Calculated properties

KW19N30 (potassium tungsten nitride) (P-6), (0001) surface; r²SCAN; γ_surf 0.40 J/m^2
Sr2LaN2Cl (P-3m1), (01-13) surface; r²SCAN; γ_surf 0.55 J/m^2
BaYAuTe3 (barium yttrium gold telluride) (Cmcm), (010) surface; r2SCAN+rVV10; γ_surf 0.55 J/m^2
CaAs2O6 (P-31m), (10-11) surface; r²SCAN; γ_surf 0.86 J/m^2
CaMgZnP2 (calcium magnesium zinc phosphide) (P2/m), (201) surface; r²SCAN; γ_surf 0.61 J/m^2
CaSmAlSiO6 (R3), (02-21) surface; r²SCAN; γ_surf 1.45 J/m^2
Rb2GeW3O12 (P4332), (110) surface; r²SCAN; γ_surf 0.77 J/m^2
Ca3Sc8ThO16 (Pmn21), (110) surface; r²SCAN; γ_surf 1.20 J/m^2